Computed values

Task: estimate the LAK on r2SCAN geometries result for a Ga atom (neighbours O at 1.89, 1.90, 1.93, 1.96 and 1.99 Å; nearest metal Ga at 2.94 Å; 4.72 Å from the defect) at an O vacancy (charge +1; the missing O was bonded to 3 Ga; nearest metals Ga at 1.7 Å, Ga at 1.9 Å, Ga at 2.5 Å, Ga at 3.0 Å and Ga at 3.5 Å) in Ga$_2$O$_3$ in the amorphous phase (remark: a learned potential made the glass; this form is never the stable one in HSE06).
Answer: net s spin on the atom (in its PAW sphere) 0.003 electrons, net p spin on the atom (in its PAW sphere) 0.004 electrons and net d spin on the atom (in its PAW sphere) 0.002 electrons